First-principles data

crystal  symmetry  theory  remark  result  experimental value
PbUBr  P4/nmm  r²SCAN+rVV10  -  largest atomic moment 2.89 μB; magnetisation 0.00 T; size of the spin polarisation at Fermi level 0.0 %; lead of parallel spins over the best other order -14 meV per magnetic atom  -
HfMn4P2  No. 136  r²SCAN  -  largest atomic moment 2.28 μB; magnetisation 0.00 T; size of the spin polarisation at Fermi level 0.0 %; lead of parallel spins over the best other order -97 meV per magnetic atom  -
FeAuSe2  No. 33  r²SCAN  -  largest atomic moment 3.44 μB; magnetisation 0.00 T; lead of parallel spins over the best other order -463 meV per magnetic atom  -
MnCoSi  No. 46  r²SCAN  -  largest atomic moment 3.32 μB; magnetisation 1.35 T; size of the spin polarisation at Fermi level 35 %; lead of parallel spins over the best other order 125 meV per magnetic atom  MnCoSi (TiNiSi type, Pnma): ordered moment = 2.6 μB (for Mn)
LaCoAlCmO6  No. 146  r²SCAN+U  the magnetic order is undecided  largest atomic moment 6.45 μB; magnetisation 0.75 T; lead of parallel spins over the best other order 0.0 meV per magnetic atom  -
Ba3Np2Hf2O13  No. 139  r²SCAN  -  largest atomic moment 0.89 μB; magnetisation 0.00 T; lead of parallel spins over the best other order -5 meV per magnetic atom  -
AgCrTiS4  No. 10  r²SCAN  -  largest atomic moment 2.71 μB; magnetisation 0.00 T; lead of parallel spins over the best other order -14 meV per magnetic atom  -
NaMnPd2O6  No. 12  r²SCAN+U  the magnetic order is undecided  largest atomic moment 3.38 μB; magnetisation 0.35 T; lead of parallel spins over the best other order 0.0 meV per magnetic atom  -
TiVMn  No. 129  r²SCAN  -  largest atomic moment 2.34 μB; magnetisation 0.00 T; size of the spin polarisation at Fermi level 0.0 %; lead of parallel spins over the best other order -8.2 meV per magnetic atom  -
Tl4Cr8O25  No. 1  r²SCAN+U  -  largest atomic moment 2.29 μB; magnetisation 0.00 T; lead of parallel spins over the best other order -5 meV per magnetic atom  -
Na2CoCrO4  Imma  r²SCAN  -  largest atomic moment 2.40 μB; magnetisation 0.00 T; lead of parallel spins over the best other order -6.7 meV per magnetic atom  -
CrBe2  No. 227  r²SCAN  -  largest atomic moment 2.73 μB; magnetisation 0.00 T; lead of parallel spins over the best other order -411 meV per magnetic atom  -
LiEuF3  No. 62  r²SCAN  -  largest atomic moment 6.77 μB; magnetisation 1.38 T; lead of parallel spins over the best other order 1 meV per magnetic atom  -
K4Mn3F11  No. 6  r²SCAN+U  -  largest atomic moment 4.21 μB; magnetisation 0.16 T; lead of parallel spins over the best other order -26 meV per magnetic atom  -
Li3CuCr8Se16  P-4m2  r²SCAN  -  largest atomic moment 2.86 μB; magnetisation 0.42 T; size of the spin polarisation at Fermi level 51 %; lead of parallel spins over the best other order 53 meV per magnetic atom  -
MgMn3As2  No. 115  r²SCAN  -  largest atomic moment 3.99 μB; magnetisation 0.00 T; size of the spin polarisation at Fermi level 0.0 %; lead of parallel spins over the best other order -72 meV per magnetic atom  -
Cs2LiFeF6  No. 225  r²SCAN+U  -  largest atomic moment 4.11 μB; magnetisation 0.00 T; lead of parallel spins over the best other order -1 meV per magnetic atom  -
cubic perovskite PbMnO3  -  r²SCAN+rVV10  -  largest atomic moment 2.36 μB; magnetisation 0.00 T; lead of parallel spins over the best other order -53 meV per magnetic atom  -
Pb3VO5  Cmcm  r²SCAN+U  the magnetic order is undecided  largest atomic moment 0.73 μB; magnetisation 0.08 T; lead of parallel spins over the best other order 0.0 meV per magnetic atom  -
CaO6  No. 70  r²SCAN  -  largest atomic moment 0.31 μB; magnetisation 0.00 T; lead of parallel spins over the best other order -1 meV per magnetic atom  -
FeRuO3F2  No. 2  r²SCAN  -  largest atomic moment 3.63 μB; magnetisation 0.30 T; lead of parallel spins over the best other order 2.5 meV per magnetic atom  -
VO  No. 59  r²SCAN+U+rVV10  -  largest atomic moment 2.15 μB; magnetisation 0.00 T; lead of parallel spins over the best other order -347.4 meV per magnetic atom  -
W3Fe3C  Fd-3m  r²SCAN  -  largest atomic moment 2.71 μB; magnetisation 1.02 T; size of the spin polarisation at Fermi level 6 %  -
Rb2MgCrCl6  I4/mmm  r²SCAN+U+rVV10  -  largest atomic moment 3.45 μB; magnetisation 0.19 T; lead of parallel spins over the best other order 1 meV per magnetic atom  -
ZnMnO2  No. 122  LDA  -  largest atomic moment 3.51 μB; magnetisation 0.00 T; size of the spin polarisation at Fermi level 0.0 %; lead of parallel spins over the best other order -334 meV per magnetic atom  -
AgEuSeF  No. 129  r²SCAN  -  largest atomic moment 6.73 μB; magnetisation 1.03 T; size of the spin polarisation at Fermi level 91 %; lead of parallel spins over the best other order 2 meV per magnetic atom  -
Co16C  No. 229  r²SCAN  -  largest atomic moment 2.06 μB; magnetisation 1.83 T; size of the spin polarisation at Fermi level 70 %; lead of parallel spins over the best other order 198.1 meV per magnetic atom  -
Ce2Ru9Zn8  No. 166  r²SCAN  -  largest atomic moment 0.97 μB; magnetisation 0.23 T; size of the spin polarisation at Fermi level 21 %  -
CeB4C2  No. 139  PBE  -  largest atomic moment 0.26 μB; magnetisation 0.05 T; size of the spin polarisation at Fermi level 72 %; lead of parallel spins over the best other order 3 meV per magnetic atom  -
Ni2InRuO6  No. 146  r²SCAN+U  -  largest atomic moment 1.65 μB; magnetisation 0.11 T; lead of parallel spins over the best other order -89 meV per magnetic atom  -
VSe4  C2/c  r²SCAN+rVV10  -  largest atomic moment 1.21 μB; magnetisation 0.00 T  -
CaMn3O6  No. 146  r²SCAN  -  largest atomic moment 3.88 μB; magnetisation 0.55 T  -